Simulation summary

Compound  Symmetry  System  Method  Remark  Result
L12 Cu₃Pd  -  Ta substituting for Pd, 1 out of 8  LDA (VWN)  -  density of states within about 0.4 eV of the Fermi energy 0.430 states/eV per atom
Ca₂Ni₃Si₄Zn  C222, #21  Pd substituting for Ni (4-fold site), 1 out of 9  r2SCAN  -  density of states within about 0.4 eV of the Fermi energy 0.406 states/eV per atom
Hf₃NiSi₃  C2/m, #12  Zn substituting for Ni, 1 out of 6  r2SCAN+rVV10  doubtful: the average over energy may be far from the value at the Fermi level itself, and can even change the other way  density of states within about 0.4 eV of the Fermi energy 0.390 states/eV per atom
AlCu₄Zr  F4̄3m, #216  Si substituting for Al, 1 out of 4  LDA  -  density of states within about 0.4 eV of the Fermi energy 0.600 states/eV per atom
HfTa₃V₈  P3m1, #156  neutral Ta antisite on the vanadium site (site 3 of 4), simulation box of 36 atoms  HSE06  -  density of states within about 0.4 eV of the Fermi energy 0.915 states/eV per atom
CuIrLa₂Mg₄  Amm2, #38  neutral Mg vacancy defect (next to 2 Cu, 1 Ir, 5 La and 4 Mg), simulation box of 24 atoms  PBEsol  -  density of states within about 0.4 eV of the Fermi energy 0.637 states/eV per atom
AgPd₄Ti₃  Pmma, #51  Au substituting for Pd (site 2 of 2), 1 out of 16  r2SCAN+D3(BJ)-ATM  -  density of states within about 0.4 eV of the Fermi energy 0.704 states/eV per atom; spin polarization ratio near the Fermi energy 18.22 %; M_tot per cell 7.506 μB; largest local spin magnetic moment μ_spin 0.780 μB
PtS₂Se₂Ta  P3m1, #156  neutral Se vacancy defect (next to 3 Pt), simulation box of 24 atoms  HSE06  -  density of states within about 0.4 eV of the Fermi energy 0.285 states/eV per atom
MgAl23N16As8  P3m1  -  LDA  -  density of states within about 0.4 eV of the Fermi energy 0.092 states/eV per atom
AlCo₃Sc₂  R3̄m, #166  neutral B in an interstitial position, simulation box of 24 atoms  PBEsol  -  density of states within about 0.4 eV of the Fermi energy 0.938 states/eV per atom
Al₈CaCu₄  C2/m, #12  Sn substituting for Al (14-fold site), 1 out of 16  LDA  -  density of states within about 0.4 eV of the Fermi energy 0.260 states/eV per atom
CoCuNiS₄  Imma, #74  neutral Ni antisite on the S site (next to 1 Co, 1 Cu and 2 Ni), simulation box of 28 atoms  HSE06  -  density of states within about 0.4 eV of the Fermi energy 0.086 states/eV per atom
CNNbTi  C2/m, #12  Sn substituting for Ti (next to 5 C and 1 N), 1 out of 12  r2SCAN  -  density of states within about 0.4 eV of the Fermi energy 0.347 states/eV per atom
CoV₁₅  Cmmm, #65  Mn substituting for vanadium (site 2 of 7), 6.67% Mn substitution  HSE06  -  density of states within about 0.4 eV of the Fermi energy 0.852 states/eV per atom
Ca2Zn4AlGe3  P-4m2  Ni substituting for Zn (site 3 of 3), 1 in 16  HISS  -  density of states within about 0.4 eV of the Fermi energy 0.159 states/eV per atom
cubic perovskite CuF₃K  -  neutral Cu vacancy defect, simulation box of 40 atoms  r2SCAN  -  density of states within about 0.4 eV of the Fermi energy 0.310 states/eV per atom
HfCu2Al  P63/mmc  Sn substituting for Al, 1 in 8  r2SCAN  -  density of states within about 0.4 eV of the Fermi energy 0.322 states/eV per atom
Ba₄Mg₃Zn  P4/mmm, #123  -  r2SCAN+SOC  -  density of states within about 0.4 eV of the Fermi energy 0.899 states/eV per atom
fluorite-type PtSn2  Fm-3m  Cr substituting for Pt, 1 in 8  HSE06  -  density of states within about 0.4 eV of the Fermi energy 0.257 states/eV per atom; M_tot per cell 3.603 μB; largest local spin magnetic moment μ_spin 3.703 μB
Ni₈Sc₃Sn  Cm, #8  neutral Sc antisite on the Ni site (site 2 of 4), simulation box of 36 atoms  HSE06  -  density of states within about 0.4 eV of the Fermi energy 0.524 states/eV per atom
FeO₆Pd₂  -  2D sheet  r2SCAN+rVV10  -  density of states within about 0.4 eV of the Fermi energy 0.321 states/eV per atom; spin polarization ratio near the Fermi energy 90.13 %; largest local spin magnetic moment μ_spin 3.437 μB
Au₅Ga₂Sn₂  P1̄, #2  -  vdW-DF-cx  -  density of states within about 0.4 eV of the Fermi energy 0.341 states/eV per atom
Au₁₂InMg₃  P4/mmm, #123  neutral Au vacancy defect (site 5 of 5), simulation box of 32 atoms  PBEsol  -  density of states within about 0.4 eV of the Fermi energy 0.325 states/eV per atom
WMoSi4C6  P3m1  neutral C vacancy (site 5 of 6), 48-atom cell  HISS  -  density of states within about 0.4 eV of the Fermi energy 0.191 states/eV per atom
Au₃CuMg  C2/c, #15  Sn substituting for Mg, 1 out of 6  PBEsol  -  density of states within about 0.4 eV of the Fermi energy 0.286 states/eV per atom
AsLaORh  P4/nmm, #129  neutral La vacancy defect, simulation box of 32 atoms  rMS-RPBEl  -  density of states within about 0.4 eV of the Fermi energy 0.359 states/eV per atom
Ti3PtC2  P63/mmc  neutral Ti vacancy (3-fold site), 48-atom cell  HSE06  -  density of states within about 0.4 eV of the Fermi energy 0.390 states/eV per atom
Ge₂SbSe₃  P1̄, #2  In substituting for Ge (3-fold site), 1 out of 12  TM  -  density of states within about 0.4 eV of the Fermi energy 0.242 states/eV per atom
CaIrP  P213  -  vdW-DF3-opt2  -  density of states within about 0.4 eV of the Fermi energy 0.254 states/eV per atom
MoP  P3m1  Pt substituting for Mo, 1 in 18  rev-vdW-DF2  -  density of states within about 0.4 eV of the Fermi energy 0.408 states/eV per atom
AsPtSr  I4₁md, #109  Ca substituting for Sr, 1 out of 10  HSE06  -  density of states within about 0.4 eV of the Fermi energy 0.323 states/eV per atom
LaTi2Zn9  R-3m  Zr substituting for Ti, 25% Zr  PBEsol  -  density of states within about 0.4 eV of the Fermi energy 0.592 states/eV per atom; spin polarization ratio near the Fermi energy -11.32 %; M_tot per cell 4.3 μB; largest local spin magnetic moment μ_spin 1.004 μB